Computed values

Q: What does PBEsol give for Sn randomly substituted for Al in RuAl in Pm-3m (25.0 per 100 lattice sites, or 50% of the Al sites)?
A: The closest Al···Al contact is 2.94 Å, the minimum interatomic distance r_min for Al-Sn pairs is 2.99 Å, the minimum interatomic distance r_min for Al-Ru pairs is 2.54 Å, the closest Sn···Sn contact is 3.04 Å, the minimum interatomic distance r_min for Sn-Ru pairs is 2.62 Å and the closest Ru···Ru contact is 2.93 Å.